Simulation summary

[r2SCAN+rVV10] Br₆KNb (C2/c, monoclinic): volume = 32.0 Å³/atom
[r2SCAN] B₂Ni₂Zr (Cmc2₁, orthorhombic): unscreened plasma energy of free electrons = 3.48 eV, least unscreened plasma energy over polarisations = 3.18 eV, lowest plasmon = 19.81 eV, plasmonic quality −ε1/ε2 at 633 nm = 0.10, sunlight absorbed by an opaque piece = 42 %, daylight through a 10 nm film = 24 %
[r2SCAN] Y10In3As3 (P-62m): volume = 26.7 Å³/atom
[r2SCAN+U+rVV10] Cl₆Cs₂Cu₂Na (C2/m, monoclinic): magnetisation = 0.038 T, spin polarisation at Fermi level = -100 %
[r2SCAN] Sn₂Sr₈Zn (C2/m, monoclinic): states at the Fermi level = 0.37 per eV per atom
[r2SCAN] Sc6Au5Ga (Cmmm): states at Fermi level with spin-orbit coupling = 0.55 per eV per atom
[r2SCAN] Ag₄AlAu (Cmmm, orthorhombic) (remark: metallic, and in good metals electrons carry most of the heat): bulk over shear modulus = 3.78, longitudinal sound speed = 3.82 km/s, transverse sound speed = 1.69 km/s, mean sound speed = 1.90 km/s, Debye temperature = 221 K, minimum lattice thermal conductivity = 0.61 W/(m K)
[r2SCAN] MgO₆Rh₂Ru (R3, rhombohedral): mean Bader charge (Mg) = 1.76 e, mean Bader charge (Rh) = 1.37 e, mean Bader charge (Ru) = 1.83 e, mean Bader charge (O) = -1.06 e